| formula | space group | functional | electron occupation of the 4d subshell per yttrium atom | occupied Y 4d band center relative to the Fermi level [eV] | electron occupation of the 5d subshell per platinum atom | occupied Pt 5d band center relative to the Fermi level [eV] | electron occupation of the 4s subshell per gallium atom | occupied Ga 4s band center relative to the Fermi level [eV] |
|---|---|---|---|---|---|---|---|---|
| monoclinic Y2Pt3Ga9 | C2/c, monoclinic | r²SCAN | 2.3 | -3.49 | 8.9 | -4.88 | 1.1 | -7.50 |